GGA-PBEsol run on Si(001)-2×1 with all other surface sites capped by H, band of the Si-Si stretch of SiH3 bonded to Si (mixed with the motion of the slab's own bonds; one mode per cell) at the reacting site after the step Si2H6(g) → SiH3* + SiH3* (at the two atoms of one dimer (bare Si and bare C)), lateral cell size 2.4 nm² (remark: not checked against measurements; the product may have lower forms; less sure, as it couples to atoms that were held) finished: IR band intensity per simulation cell (electric field along the surface normal) = 0.6 km/mol